Within TASK, orthorhombic Pb$_2$SiS$_4$ (Ama2) is found to have an electron band mass of 1.02 m_0.
Within AM05, rhombohedral WNa$_3$O$_3$F$_3$ (R3) (+2.4% uniaxial strain along [0001]) is found to have a V/N of 14.0 Å³ per atom.
trigonal InCaGeH (P3m1) was studied in DFT (r2SCAN), where its electron band mass equals 0.28 m_0.
Within PET-MAD-S 1.6+D3(BJ) (machine-learned potential), rhombohedral ZnSrNBr (R$\bar{3}$m) (remark: without LO-TO splitting) is found to have a top zone-centre optical mode of 488 cm-1.
Within DFT (r2SCAN), rhombohedral Cd$_3$MgS$_2$Se$_2$ (R3m) (+2% biaxial strain in the (0001) plane, other dimensions held) (remark: without LO-TO splitting) is found to have a top zone-centre optical mode of 289 cm-1.
triclinic Ga$_2$MgS$_3$Te (P1) was studied in DFT-PBEsol, where its B$_0$ equals 38 GPa.
monoclinic ZnCdMg$_2$Se$_4$ (Cm) (+0.8% biaxial strain in the (001) plane) was studied in hybrid DFT (HSE06), where its calculated minimum direct band gap equals 2.595 eV.
Within DFT-PBEsol, monoclinic Nb$_2$Ba$_2$O$_7$ (C2/m) (-3% uniaxial strain along [010]) is found to have a softest optical mode frequency at q = 0 (negative if unstable) of 59.17 cm-1, a one-third of the trace of the high-frequency dielectric tensor of 3.365 and a mean long-wavelength refractive index of 1.834.
Within DFT (r2SCAN), tetragonal AlAu$_2$Pt (I$\bar{4}$m2) (remark: doubtful: the cell is unstable against strain in DFT) is found to have an elastic stiffness c11 of 127.3 GPa, an elastic stiffness c12 of 268.8 GPa, an elastic stiffness c13 of 158.3 GPa, an elastic stiffness c33 of 230.4 GPa and an elastic stiffness c44 of 31.89 GPa.
trigonal Cd$_2$Au$_2$YMg (P$\bar{3}$m1) (+0.5% biaxial strain in the (0001) plane) was studied in r2SCAN+rVV10, where its calculated E$_g$ equals 0.00 eV.
orthorhombic CuKO (Cmcm) was studied in N12 (remark: doubtful: it includes the strain energy of another functional's geometry), where its enthalpy of formation equals -0.89 eV/atom.
rhombohedral LiAg$_4$I$_5$ (R$\bar{3}$m) was studied in DFT (r2SCAN), where its V/N equals 28.5 Å³ per atom.
Within DFT (r2SCAN), FrCuS (Cmcm) (remark: doubtful) is found to have a harmonic mean of the directional hole effective masses of 0.592 m_0.
Tl3InH4S4 (P1) was studied in r2SCAN+D3(BJ) (remark: doubtful: the cell and its end members may not have kept one structure), where its energy relative to the composition-weighted average of InHS and TlHS in their P$\bar{1}$ forms equals -8.783 meV/atom.
Within DFT (r2SCAN), monoclinic Cd$_2$ZnMgTe$_4$ (Cm) is found to have a Te–neighbour distance averaged over the 4 closest atoms of 2.783 Å.
orthorhombic Hg$_2$Mn$_2$MgTe$_5$ (Imm2) was studied in DFT (r2SCAN) (remark: not the ground state), where its enthalpy of formation equals -0.52 eV/atom.